compound, symmetry, case, theory, result
monoclinic HfO2, -, "nearest-neighbor Ta_Hf–Al_Hf pair, charge -1, spin 1/2, about C1 symmetry, nucleus: O with 1 Ta at 2.02 Å and 2 Hf at 2.09 to 2.12 Å, 2.02 Å from the atom with the most spin", HSE06, Fermi contact hyperfine coupling a_iso of ¹⁷O 3.89 MHz; A_dip(¹⁷O) (A∥ = A_iso + 2A_dip) -3.01 MHz; oxygen-17 quadrupole coupling constant (QCC) -1.49 MHz; EFG asymmetry parameter η 0.45; spin density integrated over the atom's Voronoi cell 0.028 electrons; site-projected net spin of s character (PAW sphere) -0.001 electrons
HfZrO4, Pc, "Al on Hf's site next to C on O's site, polar orthorhombic phase, Hf and Zr in alternate (001) planes, charge 0, spin 1/2, on the O site with 2 Hf and 1 Zr at a mean 2.11 Å, about C1 symmetry, nucleus: O with 2 Zr at 2.03 to 2.15 Å and 1 Hf at 2.07 Å, 2.74 Å from the atom with the most spin", DD-PBE0 on HSE06 geometries, Fermi contact hyperfine coupling a_iso of ¹⁷O -10.5 MHz; A_dip(¹⁷O) (A∥ = A_iso + 2A_dip) -4.52 MHz; oxygen-17 quadrupole coupling constant (QCC) 1.41 MHz; spin density integrated over the atom's Voronoi cell 0.030 electrons